Computed values

Formula, Space group, Case, Method, Remark, Result
Ru, P63/mmc, "open step along [1-100] on the (0001) surface, unreconstructed, one layer high, from the vicinal (11-26) surface with terraces 4.0 Å wide, mean of two alternating steps", LDA on rescaled PBEsol geometries, the same calculation in r2SCAN+rVV10 missed its lab check, formation energy per step-edge period 1314 meV; step formation energy β per unit length 283.6 meV/Å
amorphous In-Zn oxide (In:Zn = 1:5), -, "O atom (bonded to 1 In and 3 Zn; 3.66 Å from the defect) at an O vacancy (charge +2; the missing O was bonded to 3 In and 2 Zn; nearest metals In at 2.5 Å, In at 2.5 Å, Zn at 2.5 Å, In at 2.6 Å and Zn at 2.7 Å)", LAK on r2SCAN geometries, such values missed their lab check; a learned potential made the glass, nuclear quadrupole coupling constant C_Q of ¹⁷O 2.18 MHz
the gas-phase reaction [ZnCl(NEt2)]2 → 2 ZnCl(NEt2), -, -, r2SCAN-D4//PBE0-D3(BJ), not checked against measurements, enthalpy of dissociation at 298 K 162.1 kJ/mol
surface reaction CH3CH(CH2)NCHCNC(CH2)CH2* + O* ⟶ CH3CH(CH)NCHCNC(CH2)CH2* + OH* on the Ni(111) slab, -, -, r2SCAN+rVV10//rev-vdW-DF2, the same calculation in rev-vdW-DF2 missed its lab check; its magnetic state may differ from rev-vdW-DF2's, activation energy relative to the separately adsorbed reactants 0.93 eV
cyclic adsorbate cyclo[C(CH2)CHCHCHCH] on an Ir(211) slab, -, -, detailed balance with unit sticking on RPBE//rev-vdW-DF2, the same calculation in rev-vdW-DF2 missed its lab check on binding energies, log10 of the thermal desorption rate constant k_des in s⁻¹ at 200 °C -6.9; log10 of the thermal desorption rate constant k_des in s⁻¹ at 300 °C -2.4; log10 of the thermal desorption rate constant k_des in s⁻¹ at 400 °C 0.7
gas-phase reaction B(tBu)3 → B(tBu)2 + tBu, -, -, a collision-limit estimate on ωB97M-V//PBE0-D3(BJ), not checked against measurements, upper bound on log10(k∞/s⁻¹) at 200 °C -12.9; upper bound on log10(k∞/s⁻¹) at 300 °C -6.8; upper bound on log10(k∞/s⁻¹) at 400 °C -2.6
"loss of one F atom from adsorbed Al(CH3)F2 to the Mo(321) surface, leaving Al(CH3)F* and F*", -, -, r2SCAN+rVV10//rev-vdW-DF2, this method puts whole depositions too far uphill, "reaction energy E_rxn, non-interacting separate adsorbates -0.27 eV"
gaseous SiMeF3, -, name: trifluoro(methyl)silane, ωB97M-V//ωB97X-D3(BJ), -, ΔE for cation relaxation from the neutral equilibrium structure -1.30 eV
a-InGaZnO (In:Ga:Zn = 1:3:6), -, "Zn atom (neighbours O at 1.92, 1.97 and 1.99 Å; H at 1.79 Å; nearest metal Zn at 2.88 Å; 1.79 Å from the defect) at an O vacancy holding one H (charge +1; as H on metal; the missing O was bonded to 1 In and 2 Zn; nearest metals Zn at 1.9 Å, In at 2.1 Å, Zn at 2.4 Å, Zn at 3.0 Å and Zn at 3.0 Å)", LAK ΔSCF on r2SCAN geometries, "not checked against measurements; a learned potential made the glass; without the cell's charged background, about 0.2 eV higher per unit of positive charge", Zn 2p XPS binding energy shift vs. the mean over Zn atoms in the defect-free film 0.50 eV
monoclinic HfO2, P21/c, "Zr on Hf's site next to a vacancy of O, on the O site with 4 Hf neighbours at a mean 2.20 Å, net spin 0 μB at charge 0 and 1 μB at charge -1", DD-r2SCAN, the host also self-traps holes; such values missed their lab check, "PL FWHM (0 K, hole capture, initial charge -1) 0.49 eV"
a-InGaZnO (In:Ga:Zn = 1:3:2), -, "Zn atom (bonded to 4 O at 1.94 to 2.17 Å), melt-quench model no. 2, without defects", LAK on r2SCAN geometries, such values missed their lab check; a learned potential made the glass, electric quadrupole interaction constant C_Q(⁶⁷Zn) 33.0 MHz
first transition state in the aqueous cleavage of the Al-N bond of Al(OH)2(H2O)-NHAl(OH)2(H2O) (a cluster model of AlN) by HO2⁻ (keeping its O-O bond), -, "3 further explicit waters, etchant at 1 mol/L, a path on which the metal first binds the new group; at this point: Al-O forms and 2 H transfers", B3LYP-D4/C-PCM, -, Al-N bond distance (bond to the leaving group) 1.970 Å; unsigned wavenumber of the imaginary mode 756 1/cm; d(Al–O) of the forming bond 1.966 Å; angle between the forming bond and the leaving-group bond 91 °
O-vacancy defect near the interface of an amorphous Al2O3 film on amorphous SiO2, -, "at a depth of 4.7 Å in amorphous SiO2 from interface 1, 2-fold coordinated by Si, EF = E_VBM of a-Al2O3, relative to molecular O2", DFT (r2SCAN), one site in one model; a lower state of another sort isn't counted; not checked against measurements, E^f (q = +1) 5.62 eV
TiSi2, Fddd, Pt on Ti's site, RPBE on r2SCAN geometries, not checked against measurements, "Pt impurity formation energy, referenced to bulk Pt and bulk Ti 1.18 eV"
AlN in the NaCl (B1) structure containing 25% zinc and 12.5% tantalum on the metal sites, -, "0 GPa, Al30Zn12Ta6N48 quasirandom supercell, single configuration", r2SCAN+rVV10, -, mean Bader net atomic charge on aluminum 2.53 e; mean Bader net atomic charge on tantalum 2.64 e; mean Bader net atomic charge on zinc 1.19 e; mean Bader net atomic charge on nitrogen -2.21 e
"AlN in the flat-layer P6_3/mmc-type hexagonal structure (planarity imposed), 20.8% of cation sites occupied by Sc", -, "0 GPa, Al38Sc10N48 quasirandom supercell, single configuration", HSE06 on r2SCAN+rVV10 geometries, not checked against measurements, E − Ewz 131.6 meV per formula unit
the gas-phase protolysis PtCl2(CO)2 + HI → PtClI(CO)2 + HCl, -, -, r2SCAN-D4//ωB97X-D3(BJ), the same calculation in ωB97M-V missed its lab check on transition metals' reaction enthalpies, ΔH_rxn at 298 K -33.3 kJ/mol
BF adsorbed on Rh(111), -, -, rev-vdW-DF2, this method missed its lab check, "E_form (ref. BH3(g), HF(g), H2(g)) -3.19 eV"
gas-phase DEA reaction GeCl3Br + e⁻ → GeCl3⁻ + Br, -, -, PBE0-D3(BJ)//ωB97X-D3(BJ), not checked against measurements, thermodynamic threshold energy at 0 K -0.59 eV
"benzaldehyde adsorbed on TiN(111), with a full layer of O in the places of the next N", -, "coverage 1.08 per nm², intact", vdW-DF2, not checked against measurements; an idealized termination; a bond of the surface opens, "energy of adsorption, negative when adsorption is favorable -1.54 eV"
Mo–Te divacancy in freestanding monolayer 2H-MoTe2, -, -, hybrid DFT (HSE06), "may be a broken-symmetry spin state; such sites, shapes and spins missed their lab check", net spin magnetic moment (q = +1) 1 μB; net spin magnetic moment (q = 0) 0.0 μB; net spin magnetic moment (q = -1) 1 μB; net spin magnetic moment (q = -2) 0.0 μB
H-covered Si(001)-2×1, -, "reaction H* + H* → H2(g) (recombinative desorption) at the two atoms of one dimer (Si-H and Ge-H), 2.36 nm² cell", ωB97M-V//r2SCAN+rVV10, not checked against measurements; other bonds change too; the surface rearranged as it relaxed, reaction energy ΔEr to the isolated products 2.00 eV; energy change of reaction up to the adsorbed products 1.90 eV; desorption energy of the gas-phase product 0.10 eV
niobium, "Im-3m, #229", "free-standing [111] nanowire (d = 1.97 nm), longitudinal transport at 300 K, 48 atoms per period", DFT (r2SCAN), not checked against measurements; the k-mesh may miscount a channel, G_ball 33.6 G₀; ballistic conductance normalised to cross-sectional area 0.853 ×10¹⁵ S/m²; Sharvin conductance per unit area relative to the bulk value 0.461; CRTA conductivity divided by the bulk value at identical τ 0.266
InGaZnO4 with an amorphous structure, -, "O atom (bonded to 1 In, 1 Ga and 1 Zn; 3.39 Å from the defect) at an O vacancy holding one H (charge -1; as H on metal; the missing O was bonded to 3 In and 1 Ga; nearest metals Ga at 1.5 Å, Zn at 1.9 Å, Ga at 2.2 Å, Zn at 3.2 Å and Ga at 3.3 Å)", HSE06 on r2SCAN geometries, "such values missed their lab check; a learned potential made the glass; metals trap two of the electrons, and in HSE06 such forms are almost never as stable as charge +1", nuclear quadrupole coupling constant C_Q of ¹⁷O 4.33 MHz
a-InGaZnO (In:Ga:Zn = 2:1:1), -, "O atom (bonded to 1 In, 1 Ga and 1 Zn; to 2 In and 1 Zn without the defect; 3.89 Å from the defect) at an O vacancy holding one H (charge -1; as H on metal; the missing O was bonded to 1 In, 1 Ga and 1 Zn; nearest metals Zn at 1.9 Å, In at 2.2 Å, Ga at 2.4 Å, Ga at 3.0 Å and Ga at 3.4 Å)", HSE06 on r2SCAN geometries, "such values missed their lab check; a learned potential made the glass; metals trap two of the electrons, and in HSE06 such forms are almost never as stable as charge +1; includes a lasting rearrangement of the glass", nuclear quadrupole coupling constant C_Q of ¹⁷O 4.42 MHz
V_O near the Al2O3/Al0.25Ga0.75N(0001) interface, -, "a-Al2O3 on Ga-face Al0.25Ga0.75N(0001), interface 1, 1.1 Å into the a-Al2O3, 2 Al + 1 Ga neighbours", TASK, one site in one model; a lower structure may be missing; the same calculation in HSE06 missed its lab check, effective Hubbard correlation energy U of the defect at charge +1 0.05 eV
SiMe3(OH) adsorbed on α-cristobalite SiO2(101) with 4.9 single silanols per nm², -, 0.61 intact molecules per nm², r2SCAN+rVV10, -, adsorbate net charge from Bader analysis 0.04 e; ΔE_vac on adsorption -0.36 eV
gas-phase dissociative electron attachment e⁻ + B(CH2SiMe3)Cl2 → BCl2 + CH2SiMe3⁻, -, -, ωB97M-V//ωB97X-D3(BJ), not checked against measurements, thermodynamic threshold energy at 0 K 3.87 eV
bond-breaking step that turns adsorbed CHNH2 into adsorbed CHNH plus hydrogen adatom on Al/Ni-terminated NiAl(110), -, -, optB88-vdW//rev-vdW-DF2, not checked against measurements, "reaction energy E_rxn, non-interacting separate adsorbates -0.17 eV"
beta-Si3N4 (0001) (clean surface), -, "Cl atom (bonded to Si of the surface; Cl-surface Si 2.05 Å) of the adsorbed product of the step HfCl3* → HfCl2* + Cl* (earlier: HfCl4 dissociates at its bond to Cl), at a coverage of 0.67/nm²", r2SCAN ΔSCF on r2SCAN+rVV10 geometries, "its lab check passed, but had no case like this; the surface is metastable, as it has a lower form; the product may have lower forms", "Cl 2p3/2 binding energy (referenced to the vacuum level of the adsorbate-free surface, calibrated to one measured line) 203.91 eV"
gas-phase dissociative ionization e⁻ + OsMe2 → OsMe⁺ + CH3 + 2 e⁻, -, -, ωB97M-V//ωB97X-D3(BJ), not checked against measurements, thermodynamic threshold energy at 0 K 10.53 eV
gas-phase reaction GaH2(NEt2) → GaH3 + EtN=CHMe, -, -, ωB97M(2)//PBE0-D3(BJ), not checked against measurements, single-step enthalpy barrier at 298 K 141.6 kJ/mol